Simulation summary

Formula & System & Functional & Remark & Free-surface segregation energy from a substitutional site in bulk Ru (negative if bound) (solute left where the cleavage finds it) [eV] \\
\hline
Si at the hcp Ru Σ7 (21-30)[0001] symmetric tilt GB & 1 solute atom per 0.61 nm² & DFT-r2SCAN & not checked against measurements; the host has moments that may be an artifact & -1.61 \\